Computed values

* ordered Ag₂S₀.₅Se₀.₅ [Amm2, orthorhombic], Sb_S, 1 of 4 replaced: DFT-PBE substitution energy E_sub 1.05 eV
* YNbSe₄ [P2/m, monoclinic], Mo_Nb, 1 of 4 replaced: optB88-vdW (remark: doubtful: it includes the strain energy of another functional's geometry) substitution energy E_sub 1.75 eV
* 3R-calcium disilicide [R-3m, rhombohedral], Ga_Si, -1.2% (0001) epitaxial strain, dopant fraction 1/32: PET-OMat-S (machine-learned potential) substitution energy E_sub 0.42 eV
* ordered Hf₀.₂₅Zr₀.₂₅Ti₀.₅Se₂ [P2/m, monoclinic], P_Se (site 3 of 4), 1 of 16 replaced: PET-OMat-S (machine-learned potential) (remark: doubtful: it includes the strain energy of another functional's geometry) substitution energy E_sub 1.80 eV
* GeSi2N4 [Imma], C substituting for N (next to 1 Ge and 3 Si), 1 in 16: DFT (r2SCAN) substitution energy E_sub 3.88 eV
* TiAl (titanium aluminide) [C2/m, monoclinic], Nb_Ti, 1 of 18 replaced: DFT-PBE (remark: doubtful: it includes the strain energy of another functional's geometry) substitution energy E_sub 0.35 eV
* ordered Cd₀.₇₅Zn₀.₂₅S₀.₅Te₀.₅ [Cmm2, orthorhombic], Ga_Zn, 1 of 4 replaced: MACE-MPA-0 (machine-learned potential) substitution energy E_sub 0.41 eV
* SnSi₅ [P-3m1, trigonal], Al_Si (site 4 of 5), 1 of 30 replaced: PET-OMat-S (machine-learned potential) substitution energy E_sub 0.40 eV
* Pb₂ScTaO₆ (lead scandium tantalate) [Amm2, orthorhombic], Sb_Pb, 1 of 6 replaced: SCAN (remark: doubtful: it includes the strain energy of another functional's geometry) substitution energy E_sub 2.22 eV
* Ta2VB6 [R-3m], Nb substituting for V, 1 in 4: PET-OMat-S (machine-learned potential) substitution energy E_sub 0.04 eV
* CuBiOTe [P4/nmm, tetragonal], P_Te, 1 of 8 replaced: DFT-PBE (remark: doubtful) substitution energy E_sub 0.43 eV
* TiTaSi₂ [Immm, orthorhombic], Nb_Ti, 1 of 8 replaced: DFT-PBEsol substitution energy E_sub 0.56 eV